{"compound": "monoclinic ZrO2", "space_group": "P21/c", "system": "La on Zr's site next to Y on Zr's site, charge -1, spin 1/2, about C1 symmetry, nucleus: Zr with 7 O at 2.04 to 2.34 Å, 4.02 Å from the atom with the most spin", "method": "HSE06 hybrid DFT", "remark": "this charge is never the stable one; the isotropic part is numerically unsure by about 3 MHz; the isotropic part lacks core polarization", "isotropic ⁹¹Zr HFCC [MHz]": -8.44}
{"compound": "ZrSiO4", "space_group": "I41/amd", "system": "La on Zr's site next to N on O's site, charge 0, spin 1, about Cs symmetry, nucleus: Zr with 7 O at 2.05 to 2.30 Å and 1 N at 2.29 Å, 2.29 Å from the atom with the most spin", "method": "HSE06 hybrid DFT", "remark": "the ground state is unsure; the isotropic part is numerically unsure by about 3 MHz; the isotropic part lacks core polarization", "isotropic ⁹¹Zr HFCC [MHz]": 9.95}
{"compound": "ordered Hf₀.₅Zr₀.₅O₂", "space_group": "Pc", "system": "Al_Zr-V_O, polar orthorhombic phase, Hf and Zr in alternate (001) planes, charge 0, spin 1/2, on the O site with 2 Hf and 2 Zr at a mean 2.19 Å, about C1 symmetry, nucleus: Zr with 6 O at 2.04 to 2.24 Å, with the most spin", "method": "r²SCAN on HSE06 geometries", "remark": "hardly checked against measurements for such a metal; much of the isotropic part may be the PAW potential's error; the isotropic part is numerically unsure by about 3 MHz; the orbital term is left out, and may be large; the isotropic part lacks core polarization; in a test radical the isotropic part was over 25% off the all-electron value", "isotropic ⁹¹Zr HFCC [MHz]": -78.8}
{"compound": "monoclinic hafnium oxide", "system": "Y_Hf-Zr_Hf, charge +1, spin 1, about C1 symmetry, nucleus: Zr with 7 O at 2.00 to 2.27 Å, part of the defect, 3.65 Å from the atom with the most spin", "method": "PBEsol on HSE06 geometries", "remark": "the isotropic part is numerically unsure by about 3 MHz; the isotropic part lacks core polarization", "isotropic ⁹¹Zr HFCC [MHz]": 0.52}
{"compound": "c-indium oxide", "system": "Mg_In-Zr_In, charge +1, spin 1/2, on the In site with 6 O at a mean 2.18 Å and the In site with 6 O at a mean 2.19 Å, about C1 symmetry, nucleus: Zr with 6 O at 2.05 to 2.20 Å, part of the defect, 4.98 Å from the atom with the most spin", "method": "DD-PBE0 on HSE06 geometries", "remark": "the isotropic part is numerically unsure by about 3 MHz; the isotropic part lacks core polarization", "isotropic ⁹¹Zr HFCC [MHz]": -0.10}
{"compound": "wurtzite aluminum nitride", "system": "Ge_Al-Zr_Al, charge -1, spin 1/2, about Cs symmetry, nucleus: Zr with 4 N at 2.01 to 2.28 Å and 1 Ge at 2.60 Å, part of the defect and with the most spin", "method": "DD-PBE0 on HSE06 geometries", "remark": "hardly checked against measurements for such a metal; much of the isotropic part may be the PAW potential's error; the isotropic part is numerically unsure by about 3 MHz; the orbital term is left out, and may be large; the isotropic part lacks core polarization", "isotropic ⁹¹Zr HFCC [MHz]": 62.9}
{"compound": "alpha-quartz silica", "system": "Sn_Si-Zr_Si, charge +1, spin 1/2, about C1 symmetry, nucleus: Zr with 6 O at 1.89 to 2.74 Å, part of the defect, 2.33 Å from the atom with the most spin", "method": "DD-PBE0 on HSE06 geometries", "remark": "the isotropic part is numerically unsure by about 3 MHz; the isotropic part lacks core polarization", "isotropic ⁹¹Zr HFCC [MHz]": 12.3}
{"compound": "α-Al2O3", "space_group": "R-3c", "system": "Zr on Al's site next to interstitial H, charge -1, spin 1/2, about C1 symmetry, nucleus: Zr with 1 H at 1.77 Å and 6 O at 2.07 to 2.22 Å, part of the defect and with the most spin", "method": "r²SCAN on HSE06 geometries", "remark": "hardly checked against measurements for such a metal; much of the isotropic part may be the PAW potential's error; the isotropic part is numerically unsure by about 3 MHz; the orbital term is left out, and may be large; the isotropic part lacks core polarization; in a test radical the isotropic part was over 25% off the all-electron value", "isotropic ⁹¹Zr HFCC [MHz]": 137}